Simulation summary

| Compound | Symmetry | System | Functional | Energy of formation [eV/atom] | experimental value |
|---|---|---|---|---|---|
| Tm3ScS6 | R-3 | - | r2SCAN meta-GGA | -2.3 | - |
| LuFe2O4 | P2/m | - | r2SCAN+U | -2.4 | - |
| LiIn2AlCl6 | P-3m1 | - | r2SCAN+rVV10 | -1.6 | - |
| BiClF8 | Cmcm | - | r2SCAN meta-GGA | -1.4 | - |
| KZn4P3 | R-3m | - | r2SCAN meta-GGA | -0.4 | - |
| LaAcAg2As4 | Cm | - | r2SCAN meta-GGA | -0.9 | - |
| Rb5Ag2F8 | Immm | - | DFT (PBE) | -2.1 | - |
| TiNiP | P-62m | - | r2SCAN meta-GGA | -1.1 | - |
| Np2In5Sn | Pbam | - | r2SCAN meta-GGA | -0.4 | - |
| LiSr2AlGe2 | Pmmn | - | r2SCAN meta-GGA | -0.6 | - |
| LiAlV4O6 | P2/m | - | r2SCAN+U | -2.4 | - |
| AcMg3N3 | P63/mmc | - | r2SCAN meta-GGA | -0.9 | - |
| PbCo(TeO3)2 | P21/c | - | r2SCAN+U | -1.2 | - |
| FeAl2CrO6 | R3 | - | r2SCAN meta-GGA | -2.6 | - |
| Li2MnRhP2 | P4/nmm | - | r2SCAN meta-GGA | -0.8 | - |
| Rb2CrSnTe4 | I222 | - | r2SCAN meta-GGA | -0.7 | - |
| LiMgAlF6 | P312 | - | HSE06 hybrid DFT | -3.5 | - |
| MgCd2As2 | P-3m1 | - | HSE06 hybrid DFT | -0.3 | - |
| LiAg2NbSe4 | P-42m | - | r2SCAN meta-GGA | -0.7 | - |
| Np2Zr3Si4 | P21/c | - | r2SCAN meta-GGA | -0.8 | - |
| Ta4VC5 | C2/m | spin-paired calculation | r2SCAN+rVV10 | -0.7 | - |
| potassium hydrogen selenite (KHSeO3) | P-1 | - | r2SCAN meta-GGA | -1.3 | KHSeO3 (phase not stated): formation enthalpy -773.49 kJ/mol (polycrystal, 298.15 K, solution calorimetry) |
| AuInS2 | R-3m | - | r2SCAN+rVV10 | -0.5 | - |
| Ni2In-type MnFeGe | - | - | DFT (PBE) | -0.1 | - |